SOGGA gives a substitutional Ga impurity at the Si site in calcium gold silicide (Ca5AuSi2) in #69 (on 1 of 8 sublattice sites) a density of electronic states g(E) within roughly 0.4 eV on either side of the Fermi level of 0.609 states/eV per atom.
r²SCAN+SOC gives hafnium aluminum germanide (Hf2AlGe4) in #115 a density of electronic states g(E) within roughly 0.4 eV on either side of the Fermi level of 0.253 states/eV per atom.
DFT-PBEsol predicts that Co2Cu2Ni intermetallic in #12 has a density of electronic states g(E) within roughly 0.4 eV on either side of the Fermi level of 0.989 states/eV per atom, a spin polarization around the Fermi energy of -63.22 %, a Hill shear modulus of 87.64 GPa, a VRH Young's modulus of 229.9 GPa, a frequency of the highest optical mode at Γ in the computed cell of 278.0 cm-1 and a largest on-site spin moment of 1.660 Bohr magnetons.
hybrid DFT (HSE06) predicts that a neutral vacancy on the Hf sublattice in scandium hafnium nitride (ScHfN2) in #166 (28 atoms/cell) has a density of electronic states g(E) within roughly 0.4 eV on either side of the Fermi level of 0.129 states/eV per atom.
DFT (r2SCAN) predicts that HfTa2WC4 in Cm has a density of electronic states g(E) within roughly 0.4 eV on either side of the Fermi level of 0.305 states/eV per atom, a Hill shear modulus of 215.9 GPa, a VRH Young's modulus of 529.6 GPa, an isotropic Poisson ratio (VRH) of 0.227, an isotropic aggregate V_P of 6.529 km/s and an isotropic aggregate V_S of 3.882 km/s.
LDA (VWN) predicts that a substitutional Sn impurity at the Sb site in hafnium niobium antimonide (HfNb2Sb) in #63 (25% Sn doping) has a density of electronic states g(E) within roughly 0.4 eV on either side of the Fermi level of 0.755 states/eV per atom.
HSE06+D3(BJ) predicts that a substitutional S impurity at the Se site (site 3 of 5) in ordered HfSe1.25Te0.75 in #156 (on 1 of 15 sublattice sites) (remark: doubtful: the average over energy may be far from the value at the Fermi level itself, and can even change the other way) has a density of electronic states g(E) within roughly 0.4 eV on either side of the Fermi level of 0.100 states/eV per atom.
DFT (r2SCAN) gives a substitutional As impurity at the Sn site (next to 2 Si and 2 Sn) in ordered Si0.5Sn0.5 in #1 (on 1 of 16 sublattice sites) a density of electronic states g(E) within roughly 0.4 eV on either side of the Fermi level of 0.193 states/eV per atom.
DFT-PBEsol predicts that rock salt ScSe has a density of electronic states g(E) within roughly 0.4 eV on either side of the Fermi level of 0.620 states/eV per atom.
BEEF-vdW gives barium sulfide (Ba2S) in #129 a density of electronic states g(E) within roughly 0.4 eV on either side of the Fermi level of 0.817 states/eV per atom.
DFT (r2SCAN) predicts that a neutral In-on-Ag antisite defect in L21 ScAg2In (64 atoms/cell) (remark: doubtful) has a density of electronic states g(E) within roughly 0.4 eV on either side of the Fermi level of 0.388 states/eV per atom.
TM predicts that Mn in #194 has a density of electronic states g(E) within roughly 0.4 eV on either side of the Fermi level of 1.368 states/eV per atom.
DFT (r2SCAN) gives Nb6Zn7 intermetallic in #166 a density of electronic states g(E) within roughly 0.4 eV on either side of the Fermi level of 0.609 states/eV per atom.
DFT (LDA) gives W substituting for Sc in ScNiZn4 in Pmma (1 in 4) a density of electronic states g(E) within roughly 0.4 eV on either side of the Fermi level of 0.453 states/eV per atom.
rev-vdW-DF2 predicts that Mo substituting for Nb (3-fold site) in Nb4AlC3 in P63/mmc (12.5% Mo) has a density of electronic states g(E) within roughly 0.4 eV on either side of the Fermi level of 0.357 states/eV per atom.
DFT (r2SCAN) predicts that a neutral Cu-on-Zn antisite defect in Ti6CuZn intermetallic in #123 (32 atoms/cell) has a density of electronic states g(E) within roughly 0.4 eV on either side of the Fermi level of 1.298 states/eV per atom.
hybrid DFT (HSE06) gives a neutral vacancy on the Ni sublattice (6-fold site) in ScNiAl intermetallic in #157 (27 atoms/cell) a density of electronic states g(E) within roughly 0.4 eV on either side of the Fermi level of 0.486 states/eV per atom.
DFT-PBEsol gives a substitutional Bi impurity at the Ge site in Cu2GeSe3 in #157 (on 1 of 6 sublattice sites) a density of electronic states g(E) within roughly 0.4 eV on either side of the Fermi level of 0.389 states/eV per atom.
r²SCAN+D3(BJ) predicts that niobium titanium tin sulfide (NbTi2SnS8) in #5 has a density of electronic states g(E) within roughly 0.4 eV on either side of the Fermi level of 0.325 states/eV per atom.
hybrid DFT (HSE06) gives a neutral vacancy on the Ir sublattice (site 2 of 3) in La2Ir4CuGa3 intermetallic in #115 (30 atoms/cell) a density of electronic states g(E) within roughly 0.4 eV on either side of the Fermi level of 0.360 states/eV per atom.
HSE06+D3(BJ) predicts that a substitutional Hf impurity at the Sn site in titanium tin selenide (TiSnSe4) in #2 (on 1 of 4 sublattice sites) (remark: doubtful: the cells may differ in a second way, such as a distortion that only some of them made, so their differences needn't come from the stated change) has a density of electronic states g(E) within roughly 0.4 eV on either side of the Fermi level of 0.136 states/eV per atom.
DFT (r2SCAN) predicts that cobalt nickel arsenide (CoNiAs) in #62 has a density of electronic states g(E) within roughly 0.4 eV on either side of the Fermi level of 0.594 states/eV per atom.
hybrid DFT (HSE06) gives Lu substituting for Nb in NbIr in P4/mmm (12.5% Lu) a density of electronic states g(E) within roughly 0.4 eV on either side of the Fermi level of 0.542 states/eV per atom.
v2-sregTM predicts that neutral H in an interstitial position in lutetium lanthanum oxide (LuLaO2) in #166 (28 atoms/cell) has a density of electronic states g(E) within roughly 0.4 eV on either side of the Fermi level of 0.243 states/eV per atom.